compound, symmetry, method, result
Ca2In3Si2, C2/m, r²SCAN, C46 1.9 GPa
Zr3Pd4P3, Pnma, r²SCAN, C11 260 GPa; C12 146 GPa; C13 115 GPa; C22 261 GPa; C23 146 GPa; C33 273 GPa
Sr2AlGe3, Pnma, r²SCAN, C44 35.4 GPa; C55 37.0 GPa; C66 34.9 GPa
Ni4AuAl3, P4/mmm, r²SCAN, C11 282 GPa; C12 98.2 GPa; C13 163 GPa; C33 209 GPa; C44 115 GPa; C66 33.5 GPa
Ag2PSe5, P1, r2SCAN+rVV10, C44 13.6 GPa; C55 8.2 GPa; C66 15.4 GPa; C14 -1.6 GPa; C15 -1.8 GPa; C16 -6.2 GPa
AuAl7, Fm-3m, r²SCAN, C11 170 GPa; C12 70.5 GPa; C44 54.9 GPa
Zr12Zn3In, P4/mmm, r²SCAN, C11 145 GPa; C12 74.7 GPa; C13 74.3 GPa; C33 144 GPa; C44 63.1 GPa; C66 64.4 GPa
Ba3Sr2Ca4, C2/m, r²SCAN, C11 24.4 GPa; C12 10.1 GPa; C13 3.8 GPa; C22 23.0 GPa; C23 2.9 GPa; C33 28.2 GPa
CuZnAuO4, Imma, r²SCAN, C11 252 GPa; C12 102 GPa; C13 50.2 GPa; C22 275 GPa; C23 66.1 GPa; C33 56.8 GPa
Ti5Pd4Pt, P4/mmm, r²SCAN, C11 302 GPa; C12 71.3 GPa; C13 137 GPa; C33 273 GPa; C44 85.8 GPa; C66 32.2 GPa
LaCrSbO6, Cc, r2SCAN+U, C44 56.5 GPa; C55 52.3 GPa; C66 71.1 GPa; C15 -25.8 GPa; C25 27.2 GPa; C35 2.8 GPa
TmRh2Si2, I4/mmm, r²SCAN, C11 278 GPa; C12 140 GPa; C13 105 GPa; C33 293 GPa; C44 93.1 GPa; C66 135 GPa
TaPd3Zn2, P4/mmm, r²SCAN, C11 286 GPa; C12 107 GPa; C13 155 GPa; C33 214 GPa; C44 101 GPa; C66 53.7 GPa
ordered CaIn0.75Ga0.25, P4/mmm, r²SCAN, C11 52.7 GPa; C12 30.8 GPa; C13 32.2 GPa; C33 51.6 GPa; C44 40.9 GPa; C66 40.8 GPa
Y2Ag3Zn, Pmm2, r²SCAN, C11 72.3 GPa; C12 47.4 GPa; C13 52.7 GPa; C22 132 GPa; C23 84.6 GPa; C33 129 GPa
La6GeP2Se3, C2/m, r2SCAN+rVV10, C11 162 GPa; C12 25.3 GPa; C13 30.3 GPa; C22 128 GPa; C23 67.4 GPa; C33 120 GPa